Calculated properties

GGA-PBE predicts that Ba3HfZr2O9 (barium hafnium zirconium oxide) (Cmmm) (+3% (001) biaxial strain) (remark: doubtful) has a directionally averaged hole effective mass (harmonic mean) of 1.215 mₑ.